Calculated properties

1. Ag4 Ba2 Sb1 Sn3 [P-4m2, #115]: r2SCAN meta-GGA incompressibility 54 GPa
2. Ge3 Ir4 La2 Zr1 [P-4m2, #115]: r2SCAN meta-GGA electronic density of states N(EF) with SO coupling 0.41 per eV per atom
3. Bi1 Hf4 P2 Sb1 [P-6m2, #187]: r2SCAN meta-GGA CIELAB lightness L* 72, a* value 1, colour coordinate b* 0.00, metric chroma C*ab 1
4. Cu2 Pt1 Zn1 [I-4m2, #119]: r2SCAN meta-GGA real part of the dielectric function at 633 nm -11, ε2 at 633 nm 18